Computed values

At the r²SCAN level, hexagonal LaIr$_3$Ga$_2$ (P6/mmm, no. 191) shows a stiffness coefficient c$_{11}$ of 299 GPa, a stiffness coefficient c$_{12}$ of 93.9 GPa, a stiffness coefficient c$_{13}$ of 138 GPa, a stiffness coefficient c$_{33}$ of 319 GPa and a stiffness coefficient c$_{44}$ of 86.6 GPa. According to r2SCAN+rVV10, trigonal Cs$_3$Ag$_2$BaBr$_9$ (P-3m1, no. 164) has a wavelength of the reflectance dip of 530 nm and a reflectance R(λ$_{dip}$) of 1 %. According to r2SCAN shifted to the HSE06 gap, AcSnRuO6 (P-31c) has an energy at which direct absorption first reaches 1 per micrometre of 2.89 eV, a calculated blueshift of the absorption onset from the bandgap of 0.21 eV, an energy at which direct absorption first reaches 10 per micrometre of 3.16 eV, a direct absorption coefficient at 589 nm of 0.00 per μm and an ideal solar cell efficiency for a 0.5 μm thick absorber with direct absorption only of 5.5 %. At the r²SCAN level, orthorhombic Hf$_2$ZrIr$_2$CuAl$_3$ (Amm2, no. 38) shows a stiffness coefficient c$_{11}$ of 197 GPa, a stiffness coefficient c$_{12}$ of 141 GPa, a stiffness coefficient c$_{13}$ of 144 GPa, a stiffness coefficient c$_{22}$ of 271 GPa, a stiffness coefficient c$_{23}$ of 98.9 GPa and a stiffness coefficient c$_{33}$ of 270 GPa. According to r²SCAN, hexagonal Ti$_4$InC$_2$S (P-6m2, no. 187) has an intraband plasma frequency of 2.87 eV, a v$_F$,rms of 4.08 ×10⁵ m/s, a ρ$_{0λ}$ product of 25.1 ×10⁻¹⁶ Ω m², a smallest intraband plasma frequency of 2.08 eV, a maximum plasma energy ħω_p of 3.19 eV and a ρ$_{0λ}$ along the best axis of 19.8 ×10⁻¹⁶ Ω m². According to r2SCAN+rVV10, monoclinic K$_2$ZnSbH (P2$_1$/m, no. 11) has a mean Bader atomic volume of potassium of 24.1 Å³, a mean Bader atomic volume of zinc of 21.7 Å³, a mean Bader atomic volume of antimony of 55.0 Å³ and a mean Bader atomic volume of hydrogen of 16.5 Å³. According to r2SCAN+rVV10, monoclinic C$_9$H$_{14}$Cl$_2$OTi (P2$_1$, no. 4) has an O 2p orbital occupancy per atom of 4.4, an occupied O 2p band centre relative to the VBM of -4.23 eV, a Cl 3p orbital occupancy per atom of 5.5 and an occupied Cl 3p band centre relative to the VBM of -2.00 eV. At the r²SCAN level, monoclinic K$_2$Cu$_2$HfSe$_4$ (C2/m, no. 12) shows a mean Bader atomic volume of potassium of 20.8 Å³, a mean Bader atomic volume of copper of 13.7 Å³, a mean Bader atomic volume of hafnium of 13.5 Å³ and a mean Bader atomic volume of selenium of 31.6 Å³. At the r²SCAN level, hexagonal Hf$_6$CrAl$_2$ (P-62m, no. 189) shows an orbital-resolved DOS at E$_F$ for Hf 5d (eV⁻¹ per Hf atom) of 0.81, an orbital-resolved DOS at E$_F$ for Cr 3d (eV⁻¹ per Cr atom) of 0.50 and an orbital-resolved DOS at E$_F$ for Al 3p (eV⁻¹ per Al atom) of 0.28. According to r²SCAN, monoclinic NbSbO$_5$ (C2/c, no. 15) has an average Nb Bader charge of 2.92 e, an average Sb Bader charge of 3.19 e and an average O Bader charge of -1.22 e. According to r²SCAN, PdPtCuSn (F-43m) has a Sn 5s orbital occupancy per atom of 1.3, an occupied Sn 5s band center relative to the Fermi level of -8.74 eV, a Sn 5p orbital occupancy per atom of 2.8 and an occupied Sn 5p band center relative to the Fermi level of -4.52 eV. According to r²SCAN, Ba2Mg12Ga7 (P-3) has an intraband plasma frequency of 3.06 eV, a v$_F$,rms of 4.24 ×10⁵ m/s, a ρ$_{0λ}$ product of 24.2 ×10⁻¹⁶ Ω m², a smallest intraband plasma frequency of 2.49 eV, a maximum plasma energy ħω_p of 3.97 eV and a ρ$_{0λ}$ along the best axis of 15.2 ×10⁻¹⁶ Ω m². At the r2SCAN+rVV10 level, orthorhombic Sr$_6$SbS$_4$ (Cmcm, no. 63) shows a V/N of 30 Å3/atom. According to r²SCAN, orthorhombic Na$_2$TlLaF$_8$ (Pmmm, no. 47) has a VB1–VB2 splitting of 0.00 eV. According to r²SCAN, tetragonal SrCu$_9$Al$_4$ (I4/mcm, no. 140) has a bulk resistivity times mean free path along the axis where the product is largest of 16.2 ×10⁻¹⁶ Ω m². At the r²SCAN level, monoclinic La$_2$Ru$_2$Al$_2$C (C2/m, no. 12) shows a bulk modulus B of 77 GPa.